According to HSE06, V_O+2H near the interface of a-SiO2 on a-InGaZnO4 (model 2) (3.2 Å deep in a-InGaZnO4, measured from interface 1) (remark: one site in one model; the defect moves or rebonds away from this site; a lower state of another sort isn't counted; an unsure charge correction; a lower structure may be missing; the passivant doesn't stay bonded at the defect; not checked against measurements) has an Eb (positive = bound) vs. 2 isolated interstitial H atoms 5.0 Å into a-InGaZnO4, EF at the VBM of a-InGaZnO4 of 0.07 eV, a binding energy relative to 2 separated H interstitials 5.0 Å deep in amorphous InGaZnO4 (positive for binding), with the Fermi level at the a-InGaZnO4 midgap of 0.07 eV and a BE (positive if bound) vs. 2 separate interstitial H 5.0 Å into a-InGaZnO4, EF set at the a-InGaZnO4 CBM of 0.07 eV.